{"compound": "CaZn(AsO₄)F", "space_group": "C2/c, monoclinic", "method": "r²SCAN", "hole mass 3° off the a-axis [m₀]": 1.6, "mh* (∥ b) [m₀]": 6.2, "valence-band hole effective mass at an angle of 3° to the reciprocal axis c* [m₀]": 8.8}
{"compound": "MnFe₃", "space_group": "I4/mmm, tetragonal", "method": "r²SCAN", "C11 [GPa]": 192, "C12 [GPa]": 111, "C13 [GPa]": 139, "C33 [GPa]": 159, "C44 [GPa]": 128, "C66 [GPa]": 89.3}
{"compound": "SbClF₁₀", "space_group": "Pbcm, orthorhombic", "method": "r2SCAN+rVV10", "antimony electric field gradient (Vzz) [×10²¹ V/m²]": -5.62, "asymmetry parameter η of the Sb EFG tensor": 0.21, "abs(CQ) for Sb [MHz]": 73.8, "highest Sb NQR frequency [MHz]": 22.0, "chlorine electric field gradient (Vzz) [×10²¹ V/m²]": -20.3, "asymmetry parameter η of the Cl EFG tensor": 0.43}
{"compound": "Ba2Rh2In", "space_group": "C2/c", "method": "r²SCAN", "reflectivity at 450 nm [%]": 49, "reflectivity at 550 nm [%]": 49, "reflectivity at 633 nm [%]": 53, "reflectivity at 650 nm [%]": 53}